First-principles data

orthorhombic Co₃FeB₂ (Fmm2) | r2SCAN | average distance from Co to its 15 nearest neighbors 2.464 Å